Simulation summary

Compound; Space group; Case; Theory; Remark; ²⁹Si isotropic hyperfine coupling constant [MHz]; ²⁹Si dipolar hyperfine coupling T (A∥ = a_iso + 2T) [MHz]
Si; -; substitutional gold complexed with interstitial vanadium, charge 0, spin 1, about C3v symmetry, nucleus: Si with 4 Si at 2.33 to 2.36 Å, 4.79 Å from the atom with the most spin, mean of 3 alike; DFT-HSE06; the isotropic part lacks core polarization; -14.4; -0.42
4H-SiC; P6₃mc; (As(Si)–Mg(Si)) defect complex, 4H polytype, charge +1, spin 1, on the hexagonal site of Si and the quasi-cubic site of Si, about Cs symmetry, nucleus: Si with 4 C at 1.85 to 1.89 Å, 3.77 Å from the atom with the most spin, mean of 2 alike; PBEsol on HSE06 geometries; the isotropic part lacks core polarization; 8.33; -0.97